{"formula": "Sr3SbBO3", "sg": "P63/mmc", "xc": "r2SCANh", "formation enthalpy [eV atom⁻¹]": -2.61}
{"formula": "Pd5BiSe", "sg": "P4/mmm", "xc": "r2SCAN meta-GGA", "formation enthalpy [eV atom⁻¹]": -0.22}
{"formula": "nickel aluminum tin oxide (Ni7Al16SnO32)", "sg": "Cm", "xc": "r2SCAN+U", "formation enthalpy [eV atom⁻¹]": -2.70}
{"formula": "lithium ruthenium silicide (LiRu8Si16)", "sg": "C2/m", "case": "no spin", "xc": "r2SCAN meta-GGA", "formation enthalpy [eV atom⁻¹]": -0.47}
{"formula": "Ba3SbAs", "sg": "P21/c", "xc": "r2SCAN+rVV10", "formation enthalpy [eV atom⁻¹]": -1.30}
{"formula": "cesium protactinium oxide (CsPaO3)", "sg": "Pm-3m", "xc": "r2SCAN+rVV10", "formation enthalpy [eV atom⁻¹]": -3.36}
{"formula": "Cs3Te2S", "sg": "C2/m", "xc": "r2SCAN+rVV10", "formation enthalpy [eV atom⁻¹]": -1.05}
{"formula": "lanthanum aluminum germanide (La3AlGe)", "sg": "Pmc21", "xc": "DFT (PBEsol)", "formation enthalpy [eV atom⁻¹]": -0.52}
{"formula": "Pu2In", "sg": "P63/mmc", "xc": "r2SCAN meta-GGA", "formation enthalpy [eV atom⁻¹]": -0.33}
{"formula": "spinel cadmium indium selenide", "xc": "r2SCAN+rVV10", "formation enthalpy [eV atom⁻¹]": -0.71}
{"formula": "GeMoO2", "sg": "P2/c", "xc": "r2SCAN+U", "formation enthalpy [eV atom⁻¹]": -1.35}
{"formula": "Cu2SiTe3", "sg": "Imm2", "xc": "HSE06 hybrid DFT", "formation enthalpy [eV atom⁻¹]": -0.19}
{"formula": "erbium copper phosphide (ErCu4P2)", "sg": "P42/mnm", "xc": "r2SCAN meta-GGA", "formation enthalpy [eV atom⁻¹]": -0.61}
{"formula": "Zn4Hg4Mg7PbS16", "sg": "I-4", "xc": "r2SCANh", "formation enthalpy [eV atom⁻¹]": -1.05}
{"formula": "indium hafnium sulfide (In2HfS3)", "sg": "P21/m", "xc": "HSE06 hybrid DFT", "formation enthalpy [eV atom⁻¹]": -1.05}
{"formula": "SnGe4O9", "sg": "C2", "xc": "HSE06 hybrid DFT", "formation enthalpy [eV atom⁻¹]": -1.59}